Calculated properties

Task: estimate the DFT-LDA result for the Ru-Co-Cu-Al compound Ru2Co2CuAl3 in P2/m (under biaxial strain of +3% in the (001) plane, other dimensions fixed).
Answer: calculated electronic band gap 0.00 eV

Q: What does r²SCAN+rVV10 give for Pb6SSe5 in C2/m (remark: doubtful: it includes the strain energy of another functional's geometry)?
A: The formation energy from the elements is -0.69 eV/atom.